First-principles data

H at the Σ5 (210)[001] symmetric tilt grain boundary in bcc W, 1.11 solute atoms per nm² by DFT-r2SCAN (remark: this method missed its lab check) => energy change on moving the solute from its most stable bulk W site to the most stable segregation site (negative if bound) -1.03 eV